r²SCAN gives an extra Rh atom in amorphous LaAlO3 (charge 0, mean over cells) (remark: not checked against measurements; a learned potential made the glass) a barrier to migrate 10 Å from its lowest site of 1.72 eV.

PBEsol on r²SCAN geometries predicts that Ag interstitial in a-InGaZnO4 (defect charge +2, ensemble average over cells) (remark: not checked against measurements; a learned potential made the glass) has a barrier to migrate 10 Å from its lowest site of 2.15 eV.

r²SCAN gives an extra W atom in amorphous fluorosilicate glass (SiOF) with 7% F (defect charge 0, ensemble average over cells) (remark: not checked against measurements; the glass is a bond-switching model; a lower path may be missing; an electronic state is unsure) a barrier to migrate 10 Å from its lowest site of 2.86 eV.

PBEsol on r²SCAN geometries gives Co interstitial in a-SnO2 (defect charge +3, ensemble average over cells) (remark: not checked against measurements; a learned potential made the glass; a lower path may be missing) a barrier to migrate 10 Å from its lowest site of 2.59 eV.

r²SCAN+rVV10 on r²SCAN geometries gives an interstitial Ag solute atom in organically modified silicate glass (SiCOH) with two methyl groups to every three Si (defect charge +1, ensemble average over cells) (remark: not checked against measurements; the glass is a bond-switching model) a barrier to migrate 10 Å from its lowest site of 0.75 eV.

r²SCAN+rVV10 on r²SCAN geometries gives Co interstitial in a-SrTiO3 (defect charge 0, ensemble average over cells) (remark: not checked against measurements; a learned potential made the glass; charge or spin leaves the guest in some cells) a barrier to migrate 10 Å from its lowest site of 1.62 eV.

r²SCAN gives an excess Mn atom dissolved in porous OSG (SiCOH) at two methyl groups per three Si (defect charge 0, ensemble average over cells) (remark: not checked against measurements; the glass is a bond-switching model) a barrier to migrate 10 Å from its lowest site of 1.88 eV.

r²SCAN gives Cs interstitial in a-Si2N2O (defect charge +1, ensemble average over cells) (remark: not checked against measurements; a learned potential made the glass; the guest binds to a flaw of the glass in some cells; the glass settles at the lowest site, which raises the barrier; a lower path may be missing) a barrier to migrate 10 Å from its lowest site of 7.50 eV.

r²SCAN+rVV10 on r²SCAN geometries predicts that Rh interstitial in a-Y2Si2O7 (defect charge +1, ensemble average over cells) (remark: not checked against measurements; a learned potential made the glass) has a barrier to migrate 10 Å from its lowest site of 2.84 eV.

r²SCAN+rVV10 on r²SCAN geometries gives an additional Co atom in organosilicate glass (SiCOH) containing one CH3 group for every three Si (defect charge +1, ensemble average over cells) (remark: not checked against measurements; the glass is a bond-switching model) a barrier to migrate 10 Å from its lowest site of 0.75 eV.

HSE06 on r²SCAN geometries gives Ag interstitial in a-Ta2O5 (defect charge +1, ensemble average over cells) (remark: not checked against measurements; a learned potential made the glass; a lower path may be missing) a barrier to migrate 10 Å from its lowest site of 1.45 eV.

r²SCAN gives an extra Li atom in amorphous GeSe (charge +1, mean over cells) (remark: not checked against measurements; a learned potential made the glass) a barrier to migrate 10 Å from its lowest site of 0.56 eV.

DD-PBE0 on r²SCAN geometries gives Ir interstitial in a-Ta2O5 (defect charge 0, ensemble average over cells) (remark: not checked against measurements; a learned potential made the glass) a barrier to migrate 10 Å from its lowest site of 1.46 eV.

DD-PBE0 on r²SCAN geometries gives Ag interstitial in a-HfSiO4 (defect charge +1, ensemble average over cells) (remark: not checked against measurements; a learned potential made the glass) a barrier to migrate 10 Å from its lowest site of 1.41 eV.

PBEsol on r²SCAN geometries predicts that an extra Mo atom in amorphous GeS2 (charge 0, mean over cells) (remark: not checked against measurements; a learned potential made the glass; a saddle is unconfirmed; the guest binds to a flaw of the glass in some cells; a lower path may be missing) has a barrier to migrate 10 Å from its lowest site of 2.30 eV.

r²SCAN+rVV10 on r²SCAN geometries predicts that an extra Mn atom in organosilicate low-k glass (SiCOH) with one methyl group bonded to each Si (defect charge 0, ensemble average over cells) (remark: not checked against measurements; the glass is a bond-switching model; an electronic state is unsure) has a barrier to migrate 10 Å from its lowest site of 2.23 eV.

HSE06 on r²SCAN geometries predicts that an additional Ir atom in organosilicate glass (SiCOH) containing one CH3 group for every three Si (defect charge +1, ensemble average over cells) (remark: not checked against measurements; the glass is a bond-switching model; a saddle is unconfirmed; a lower path may be missing; an electronic state is unsure) has a barrier to migrate 10 Å from its lowest site of 4.19 eV.

r²SCAN+rVV10 on r²SCAN geometries predicts that Au interstitial in a-Si3N4 (defect charge +1, ensemble average over cells) (remark: not checked against measurements; a learned potential made the glass; the guest binds to a flaw of the glass in some cells; a lower path may be missing) has a barrier to migrate 10 Å from its lowest site of 3.88 eV.

HSE06 on r²SCAN geometries gives an interstitial Ge atom in amorphous SiOC with 9% C and no H (defect charge 0, ensemble average over cells) (remark: not checked against measurements; the glass is a bond-switching model) a barrier to migrate 10 Å from its lowest site of 3.24 eV.

PBEsol on r²SCAN geometries gives an extra Sb atom in amorphous hydrogenated SiC (SiC:H) containing 42% H (defect charge 0, ensemble average over cells) (remark: not checked against measurements; the glass is a bond-switching model; a lower path may be missing) a barrier to migrate 10 Å from its lowest site of 2.67 eV.